First-principles data

MoTaSe₄ (No. 59) by PBE+D3(BJ) -> volume 20 Å^3/atom
Ti₃Se₄ (No. 176) by PET-OMat-S (machine-learned potential) -> volume 22 Å^3/atom
ZnMg₄O₅ (No. 71) by rigid-ion Morse (force field) -> volume 9 Å^3/atom
WSeTe (No. 6) by DFT-LDA -> volume 22 Å^3/atom
CdZrO₃ (cadmium zirconate) (No. 161) by DFT-LDA -> volume 13 Å^3/atom
Cu₆Ni (No. 12) by MACE-MPA-0 (machine-learned potential) -> volume 12 Å^3/atom
LaBC (No. 107) by r2SCAN meta-GGA -> volume 19 Å^3/atom
SnS₂ (stannic sulfide) (No. 227) by PET-MAD-S 1.6 (machine-learned potential) -> volume 24 Å^3/atom
PbSi₄C₄Sn (No. 160) by rev-vdW-DF2 -> volume 14 Å^3/atom
chalcopyrite magnesium germanium diphosphide by revPBE+D3(BJ) -> volume 21 Å^3/atom
OsRu3GeSn3 (P1) by AM05 -> volume 16 Å^3/atom
Ta2NbC3 (I4/mmm) by PET-OMAD-S (machine-learned potential) -> volume 11 Å^3/atom
MgCd2HgSe4 (Pmm2) by DFT-LDA -> volume 27 Å^3/atom
CoNiSi2 (Pmn21) by DFT (PBE) -> volume 12 Å^3/atom
In2PAs (I-42d) by DFT (PBE) -> volume 28 Å^3/atom
AlInN₂ (No. 8) by DFT (PBE) -> volume 13 Å^3/atom
Ba2TiNbO6 (P4/mmm) by DFT (PBEsol) -> volume 13 Å^3/atom
Cu₄ZnCaO₆ (No. 25) by optB88-vdW -> volume 11 Å^3/atom
CsCl-type MoTa by DFT (PBEsol) -> volume 16 Å^3/atom
LuAl3 (P63/mmc) by MACE-MPA-0 (machine-learned potential) -> volume 19 Å^3/atom
Al₂In₄B₂Sb₇As (No. 38) by MACE-MPA-0 (machine-learned potential) -> volume 29 Å^3/atom
arsenopyrite-type RuSbTe (P21/c) by SevenNet-l3i5 (machine-learned potential) -> volume 23 Å^3/atom
Li₁₈Si₅Ge₃ (No. 156) by PET-OMat-S (machine-learned potential) -> volume 15 Å^3/atom
Li₄C₂P₃N (No. 38) by DFT (PBEsol) -> volume 20 Å^3/atom